First-principles data

| formula | space group | system | method | remark | result |
|---|---|---|---|---|---|
| beta′-RuTa | - | +0.5% biaxial strain parallel to (100) | LDA | - | mean density of states in a window of roughly ±0.2 eV centred on EF 1.002 states/eV per atom; mean carrier speed at the Fermi energy 5.035 10⁵ m/s; E_strain 0.843 meV/atom; average of the two in-plane principal stresses (tension taken as positive) 1.932 GPa |
| Zn2Hg3S2Te3 | Imm2 | at 6 GPa | WC | - | mean density of states in a window of roughly ±0.2 eV centred on EF 0.333 states/eV per atom |
| orthorhombic Au₂Cu₃ | Fdd2 | - | SOGGA | - | mean density of states in a window of roughly ±0.2 eV centred on EF 0.334 states/eV per atom; structural energy difference relative to the R3̄m form -45.79 meV/atom |
| tetragonal Nb₅Te₄ | I4/m | - | SOGGA11 | - | mean density of states in a window of roughly ±0.2 eV centred on EF 0.623 states/eV per atom |
| monoclinic C₄TiW₂Zr | C2/m | +0.8% biaxial strain parallel to (001) | r2SCAN | - | mean density of states in a window of roughly ±0.2 eV centred on EF 0.313 states/eV per atom; E_strain 2.785 meV/atom; average of the two in-plane principal stresses (tension taken as positive) 5.067 GPa |
| orthorhombic AlIn₂PdRh₂Zr₃ | Amm2 | -2% biaxial strain parallel to (001) | rev-vdW-DF2 | - | mean density of states in a window of roughly ±0.2 eV centred on EF 0.503 states/eV per atom |
| K2Ag | P6/mmm | - | HSE06 | - | mean density of states in a window of roughly ±0.2 eV centred on EF 0.349 states/eV per atom; mean carrier speed at the Fermi energy 8.019 10⁵ m/s |
| monoclinic Ir₂Mn | C2/m | - | BEEF-vdW | not the ground state; doubtful | mean density of states in a window of roughly ±0.2 eV centred on EF 1.046 states/eV per atom |